Computed values

rev-vdW-DF2 gives the reaction Si3H8* → SiH3SiH2* + SiH3* on Si-terminated IrSi(011) (axes b < a < c) precovered with 5.1 F per nm² (1.57 nm² cell) (remark: this method missed its lab check on clean surfaces' barriers; a bond is so stretched that an adsorbate may be little more than its pieces; the surface itself rearranges; only an estimate, as no saddle converged; further bonds break past the saddle) a reverse activation barrier from the separately adsorbed products of 3.02 eV.
r2SCAN+rVV10 gives antipolar orthorhombic (Pbca) ZrO2 with Er on 6.25% of the cation sites and compensating vacancies on 1.56% of the O sites (clamped to the polar phase's (111) plane at -2% biaxial strain, in its own lowest orientation, one quasi-random Zr30Er2O63 cell) (remark: not checked against measurements) a shortest pseudocubic lattice parameter of 5.013 Å, an intermediate pseudo-cubic cell parameter of 5.077 Å and a largest pseudocubic lattice parameter of 5.231 Å.